Within r2SCAN-D4/SMD//B3LYP-D4 with no outer waters, the aqueous conversion of [Hf(HPO4)(H2O)6]²⁺ (dodecahedral, singlet, ligand bound by 2 phosphoryl O, protonated at phosphoryl O) to [Hf(HPO4)(H2O)7]²⁺ (tricapped trigonal prismatic, singlet, ligand bound by 2 phosphoryl O, protonated at phosphoryl O) (balanced by liquid water; ligand, in any protonation state: phosphate) (remark: not checked against measurements) is found to have a ΔG⦵ at 25 °C of 29.1 kJ mol⁻¹.
Within ωB97M-V/SMD//B3LYP-D4 with no outer waters, the aqueous conversion of [MoO3(C2H3O2)(C2H4O2)]⁻ (distorted octahedral, singlet, ligand bound by 3 carboxyl O, protonated at carboxyl O) to [MoO2(C2H3O2)2(OH)]⁻ (octahedral, singlet, ligand bound by 3 carboxyl O) (balanced by liquid water; ligand, in any protonation state: acetate) (remark: not checked against measurements) is found to have a ΔG⦵ at 25 °C of -1.7 kJ mol⁻¹.